DFT results

crystal; symmetry; case; method; remark; result; lab value
Al5InN6; P3m1; (0001)-plane biaxial strain: -2%; DFT-r2SCAN; -; electron effective mass m* 0.47 m_e; -
VPbO3; P2_1/m; non-spin-polarized; WC; doubtful: it includes the strain energy of another functional's geometry; energy relative to the ferromagnetically initialized configuration 203.7 meV per V atom; -
BiSbSe3; -; sheet; DFT (LDA); -; ionization potential (IP) 5.78 eV; -
TiCuN2; Pnma; -; rSCAN; doubtful: it includes the strain energy of another functional's geometry; formation energy -0.77 eV per atom; -
Pt2TaS3Se3; Cm; (100)-plane biaxial strain: +2.4%; r2SCAN+D3(BJ); -; "DOS within ~0.2 eV of E_F 0.499 states/eV per atom; strain energy E_s 5.759 meV/atom; average of the two in-plane principal stresses (tension taken as positive) 1.785 GPa"; -
TiPt3S8; P-3m1; -; r2SCAN+D3(BJ); -; formation energy -0.77 eV per atom; -
RaCrSeO6; P312; at 6 GPa; DFT-r2SCAN; -; magnetization M 0.22 Bohr magnetons per atom; -
NiFe2B3; R32; -; PET-OMat-S (machine-learned potential); -; formation energy -0.06 eV per atom; -
V2CSb; P6_3/mmc; -; rev-vdW-DF2; -; V/N 13.5 A^3/atom; -
Cd4MgS4Te; R3m; uniaxial strain ε = +2.4% along [0001]; MACE-MPA-0 (machine-learned potential); -; V/N 27.8 A^3/atom; -
CuLuBaTe3; Cmcm; -; rSCAN; doubtful: it includes the strain energy of another functional's geometry; formation energy -1.40 eV per atom; -
Ga4NAs2P; R3m; pressure: 2.5 GPa; DFT (LDA); -; DOS within ~0.2 eV of E_F 0.064 states/eV per atom; -
Chevrel-phase Mo3S4; -; strained +3% in shear between [11-20] and [0001]; DFT-HSE06; -; calculated E_gap 0.00 eV; unstrained Mo3S4 (Mo6PbS8 type, R-3): band gap 0 eV (a metal, no gap)
Pt3Co2; C2/m; -; MACE-MPA-0 (machine-learned potential); -; "G_VRH 96.55 GPa; VRH Young's modulus 256.1 GPa; ν (Hill average) 0.326; longitudinal sound velocity v_l (polycrystalline) 4.744 km s⁻¹; speed of sound (shear waves, polycrystal) 2.409 km s⁻¹; Debye temperature from elastic constants 333.2 K"; -
CoRhIrV; Pmmm; -; DFT-HSE06; -; lowest zone-center optical phonon frequency (negative if imaginary) 132.6 cm^-1; -
GaSc5N6; C2/m; -; GW (G0W0 from PBEsol); -; calculated E_gap 1.44 eV; -